* RuPt4 [R-3m]: DFT-r2SCAN D(EF) 1.38 per eV per atom
* Ru3GaGe2 [P4/mmm]: DFT-r2SCAN D(EF) 0.26 per eV per atom
* Ba2AuZnN [P2_1/m]: r2SCAN+rVV10 D(EF) 0.58 per eV per atom
* Zr6NiSn2H10 [P-62c]: DFT-r2SCAN D(EF) 0.41 per eV per atom
* BaPd2InSb [P4/nmm]: DFT-r2SCAN D(EF) 0.73 per eV per atom
* MgNiPt2 [Cmmm]: DFT-r2SCAN D(EF) 0.59 per eV per atom
* YMg5Ag6 [P2/m]: DFT-r2SCAN D(EF) 0.36 per eV per atom
* CaMg4In2 [P4_2/mnm]: DFT-r2SCAN D(EF) 0.38 per eV per atom
* ordered CaNi2As0.5P1.5 [P-4m2]: DFT-r2SCAN D(EF) 0.56 per eV per atom
* Mg12InSn3 [P4/mmm]: DFT-r2SCAN D(EF) 0.38 per eV per atom
* CaZn3Ge2 [C2/m]: DFT-r2SCAN D(EF) 0.19 per eV per atom
* Y2Ir5InSi2 [P4/mbm]: DFT-r2SCAN D(EF) 0.29 per eV per atom
* Mg4PdZn3 [P4/mmm]: DFT-r2SCAN D(EF) 0.28 per eV per atom
* Pd2Al5 [C2/c]: DFT-r2SCAN D(EF) 0.21 per eV per atom
* MgNi6Al8 [R-3]: DFT-r2SCAN D(EF) 0.27 per eV per atom
* BaP5 [P21/m]: r2SCAN+rVV10 D(EF) 0.33 per eV per atom